Simulation summary

KLiYF5 (KLYF) [P2_1/c], Y(Li) center | HSE06 | transition level above valence band (+2/+1) 7.37 eV | transition level below conduction band (+2/+1) 2.19 eV | transition level above valence band (+1/0) 7.97 eV | transition level below conduction band (+1/0) 1.59 eV | transition level above valence band (0/-1) 8.91 eV | transition level below conduction band (0/-1) 0.66 eV
LiTbSe2 [R-3m], F(Se) center | r²SCAN with HSE06 band edges (remark: further charges may be stable; 4f levels left out) | transition level above valence band (+1/0) 2.29 eV | transition level below conduction band (+1/0) 0.02 eV
RuPS [P2_1/c], V(S)^{0} center, S-rich chemical potentials | r²SCAN | formation energy 3.92 eV
C [Fd-3m], N migration by the interstitial mechanism, diamond-cubic, charge 0, unpaired electrons: 1 | HSE06 | migration barrier (in all three dimensions) 1.93 eV
BN (boron nitride), magnesium hopping between interstitial positions, hexagonal, doubly positive | RPA+ on HSE06's orbitals (remark: this method missed its lab check) | migration barrier (within the (0 0 1) plane) 0.79 eV
Cs2Ac2ZrSe6 [C2/m], Ac(Cs) center, under the most favorable growth conditions for the defect | r²SCAN+rVV10 with HSE06 band edges (remark: further charges may be stable) | formation energy with Fermi level in mid gap 0.54 eV
SrVF5(010) slab [P2_1/c], terminated by a half-occupied layer of F over F | r²SCAN+U | surface energy 0.46 J/m²
Ruddlesden-Popper SrLa2Al2O7, N(O) center, Wyckoff site 4e at 0, 0, 0.3, growth conditions giving the lowest defect formation energy | r²SCAN with HSE06 band edges (remark: further charges may be stable) | formation energy with Fermi level in mid gap 1.51 eV